| Crystal | Symmetry | System | Functional | Theoretical band gap [eV] |
|---|---|---|---|---|
| Sc3Al | Pm-3m | - | mBEEF | 0.00 |
| ordered In₀.₄Ga₀.₄Al₀.₂P | #119 | - | rev-vdW-DF2 | 1.08 |
| Ta₃C₂S | #194 | - | DFT-LDA | 0.00 |
| SrIrRhSe₆ | #149 | - | HISS | 0.00 |
| Lu₄SnC₂Bi | #187 | on the lattice of Lu4SnC2Sb | r2SCAN meta-GGA | 0.00 |
| RbBiSeTe | #160 | - | HSEsol | 1.68 |
| Ni₆GeSi₂ | #174 | - | HSE06 hybrid DFT | 0.00 |
| SnPbGe2Si8 | P1 | +2.4% biaxial strain in the (010) plane | MN15 | 1.59 |
| GeO | #29 | - | HSE06 hybrid DFT | 2.71 |
| Li₂TlPO₄ | #121 | -1% uniaxial strain along [100] | HSE06 hybrid DFT | 4.48 |
| YTiPt | #129 | - | rMS-RPBEl | 0.00 |
| Sc₂HfAu | #123 | on the lattice of Sc2HfCu | WC | 0.00 |